Simulation summary

Within DFT-PBEsol, magnesium mercury zinc sulfide (Mg2HgZnS4) (I-42m, no. 121) is found to have a cell volume per atom of 22.3 Å³ per atom.
Within DFT-PBEsol, Co12NiPd3 intermetallic (P-6m2, no. 187) is found to have a cell volume per atom of 11.3 Å³ per atom.
PtPd5ScLaSi (Cm, no. 8) was studied in SevenNet-l3i5 (machine-learned potential), where its cell volume per atom equals 17.9 Å³ per atom.
Within DFT-PBEsol, Nb2NiAl3 intermetallic (R-3m, no. 166) is found to have a cell volume per atom of 14.6 Å³ per atom.
yttrium platinum germanide (YPt4Ge) (Pmma, no. 51) was studied in PET-OMAD-S (machine-learned potential), where its cell volume per atom equals 17.0 Å³ per atom.
Within DFT-PBEsol, FePd3Ni2 intermetallic (P2/m, no. 10) (remark: doubtful: it relaxed to a cell whose proportions differ from the given one's by over 8%) is found to have a cell volume per atom of 12.8 Å³ per atom.
Within MACE-MPA-0 (machine-learned potential), yttrium platinum silicide (Y3Pt2Si3) (Cmcm, no. 63) is found to have a cell volume per atom of 19.7 Å³ per atom.
BaPd2AsBi (Fmmm, no. 69) was studied in DFT-PBEsol (remark: doubtful: it relaxed to a cell whose proportions differ from the given one's by over 8%), where its cell volume per atom equals 23.1 Å³ per atom.
Within DFT-r2SCAN, FePt4Pd4 (I4/mmm) is found to have a cell volume per atom of 14.9 Å³ per atom.
tantalum molybdenum tungsten nitride (Ta4MoW3N4) (I4mm, no. 107) was studied in PET-OMat-S (machine-learned potential), where its cell volume per atom equals 12.6 Å³ per atom.
Within DFT-PBEsol, ordered SrSe0.75Te0.25 (Pmmm, no. 47) is found to have a cell volume per atom of 31.3 Å³ per atom.
Within MACE-MPA-0 (machine-learned potential), PtCoCu2 (I-4m2) is found to have a cell volume per atom of 12.7 Å³ per atom.
Within HSE06+D3, TiZrHfS4Se2 (Cm, no. 8) is found to have a cell volume per atom of 22.8 Å³ per atom.
Within DFT-PBEsol, Li3NaB4C4 (P-6m2, no. 187) is found to have a cell volume per atom of 8.2 Å³ per atom.
Within DFT-PBEsol, TaVGe (Imma) is found to have a cell volume per atom of 14.7 Å³ per atom.
Hf2PtPb intermetallic (P4/mmm, no. 123) was studied in DFT-r2SCAN, where its cell volume per atom equals 19.9 Å³ per atom.
Within PET-OMat-S (machine-learned potential), NbCoAl5 intermetallic (P4/mmm, no. 123) is found to have a cell volume per atom of 15.5 Å³ per atom.
La4PSe2S (I4/mmm, no. 139) was studied in SevenNet-l3i5 (machine-learned potential), where its cell volume per atom equals 27.6 Å³ per atom.
Cd5STe2Se2 (Cm, no. 8) was studied in DFT-r2SCAN, where its cell volume per atom equals 24.7 Å³ per atom.
Within SevenNet-0 (machine-learned potential), sodium aluminum tantalum oxide (NaAl2TaO6) (R-3, no. 148) is found to have a cell volume per atom of 11.3 Å³ per atom.
Within DFT-HSE06, Ba4SrCaO6 (C2/m) is found to have a cell volume per atom of 19.2 Å³ per atom.
Within DFT-r2SCAN, Ni6Zn8Ga intermetallic (R-3, no. 148) is found to have a cell volume per atom of 13.4 Å³ per atom.
SnPt3S8 (P2/m) was studied in HSE06+D3, where its cell volume per atom equals 20.1 Å³ per atom.
Within DFT-PBEsol, Ag2MgGeTe4 (I-42m, no. 121) is found to have a cell volume per atom of 31.1 Å³ per atom.